Calculated properties

crystal & space group & system & method & result \\
\hline
SnBi2ZrO6 & R3 & +3% shear strain between [0001] and [1-100] & r²SCAN & strain-induced change in total energy 0.421 meV/atom; τ_shear 0.315 GPa \\
Pt3AuPd2Cu6 & I4mm & (100) plane strained biaxially by +3%, remaining dimensions unchanged & GGA-PBEsol & strain-induced change in total energy 28.25 meV/atom; average in-plane stress (tensile positive) 10.72 GPa \\